1. Y3ScAl4 (P4/mmm, no. 123): r2SCAN meta-GGA interband ε2 (3 eV) 15, interband ε2 (5 eV) 4.4
2. ordered ScIn1.5Ga1.5 (Pmmm, no. 47): r2SCAN meta-GGA interband ε2 (0.5 eV) 51, interband ε2 (0.75 eV) 24, interband ε2 (1 eV) 36, interband ε2 (1.25 eV) 37, interband ε2 (1.5 eV) 42, interband ε2 (2 eV) 32
3. La3Mg3Ir2Pt (P-62m, no. 189): r2SCAN meta-GGA interband ε2 (3 eV) 13, interband ε2 (5 eV) 7.9
4. TaPd5As (P4/mmm, no. 123): r2SCAN meta-GGA interband ε2 (3 eV) 19, interband ε2 (5 eV) 8.8
5. ordered Mg1.5Zn3.5Cu (R-3m, no. 166): r2SCAN meta-GGA interband ε2 (0.5 eV) 91, interband ε2 (0.75 eV) 71, interband ε2 (1 eV) 72, interband ε2 (1.25 eV) 64, interband ε2 (1.5 eV) 48, interband ε2 (2 eV) 23
6. SrPdIn3 (I4mm, no. 107): r2SCAN meta-GGA interband ε2 (3 eV) 11, interband ε2 (5 eV) 4.4
7. Ag6AuSb (P4/mmm): r2SCAN meta-GGA interband ε2 (3 eV) 7.4, interband ε2 (5 eV) 3.9
8. HfIrCu4 (F-43m): r2SCAN meta-GGA interband ε2 (0.5 eV) 54, interband ε2 (0.75 eV) 45, interband ε2 (1 eV) 38, interband ε2 (1.25 eV) 41, interband ε2 (1.5 eV) 23, interband ε2 (2 eV) 18